Calculations on a neutral Nb-on-W antisite defect in orthorhombic Nb2WSi6 (#21) (36-atom cell) with r2SCAN+SOC yield a density of states within about 0.4 eV of the Fermi level of 0.290 states/eV per atom.
With GGA-PBEsol, we obtain for Ba-site Y in tetragonal Ba4Ca5 (#139) (1 in 12) a density of states within about 0.4 eV of the Fermi level of 1.556 states/eV per atom.
With DFT-LDA, we obtain for Bi-site Sb in tetragonal Ga2SnBi2 (#139) (1 in 10) a density of states within about 0.4 eV of the Fermi level of 0.535 states/eV per atom.
Calculations on a neutral Ni-on-Sc antisite defect in orthorhombic ScNi3B2 (#74) (36-atom cell) with HSE yield a density of states within about 0.4 eV of the Fermi level of 0.310 states/eV per atom.
Calculations on a neutral vacancy on the Pd sublattice (site 3 of 3) in tetragonal ordered SrPd2P1.5Sb0.5 (#115) (30-atom cell) with GGA-PBEsol yield a density of states within about 0.4 eV of the Fermi level of 0.476 states/eV per atom.
Calculations on a neutral H interstitial in cubic spinel copper chromite (28-atom cell) with r2SCAN+rVV10 yield a density of states within about 0.4 eV of the Fermi level of 0.391 states/eV per atom, a spin polarisation near the Fermi level of 99.39 %, a net spin moment of the cell of 21 μB and a largest spin moment on one atom of 2.483 μB.
With rev-vdW-DF2, we obtain for Zr-site Hf in trigonal Zr3PtNiAuZn3 (#143) (1 in 9) a density of states within about 0.4 eV of the Fermi level of 0.621 states/eV per atom.
Calculations on a neutral Ti-on-Ga antisite defect in tetragonal TiGaAl (#141) (24-atom cell) with GGA-PBEsol yield a density of states within about 0.4 eV of the Fermi level of 0.537 states/eV per atom.
With r²SCAN, we obtain for Pd-site Zn (11-fold site) in monoclinic Ca2Pd6Ga (#12) (1 in 24) a density of states within about 0.4 eV of the Fermi level of 0.328 states/eV per atom.
Calculations on Lu substituting for Nb in Nb4O5 (P42/nmc) (1 in 16) with r2SCAN+SOC yield a density of states within about 0.4 eV of the Fermi level of 0.278 states/eV per atom.
Calculations on trigonal Hf3Zr3NiSb2 (#157) with r2SCAN+SOC yield a density of states within about 0.4 eV of the Fermi level of 0.658 states/eV per atom.
Calculations on Mn substituting for Ge in beta-MoGe2 (I4/mmm) (1 in 18) with DFT-LDA yield a density of states within about 0.4 eV of the Fermi level of 0.352 states/eV per atom, a spin polarisation near the Fermi level of 17.02 %, a net spin moment of the cell of 3.646 μB and a largest spin moment on one atom of 3.302 μB.
With GGA-PBEsol, we obtain for a neutral vacancy on the Nb sublattice in rhombohedral HfTa2Nb2 (#166) (35-atom cell) a density of states within about 0.4 eV of the Fermi level of 1.242 states/eV per atom.
With HSE, we obtain for monoclinic SrCaRuCuZn6 (#8) a density of states within about 0.4 eV of the Fermi level of 0.353 states/eV per atom.
Calculations on Sn substituting for Ir in Sc6IrTe2 (P31m) (1 in 6) with HSE yield a density of states within about 0.4 eV of the Fermi level of 0.714 states/eV per atom.
Calculations on hexagonal ordered TiW0.5Mo0.5Te4 (#187) with vdW-DF-cx yield a density of states within about 0.4 eV of the Fermi level of 0.417 states/eV per atom.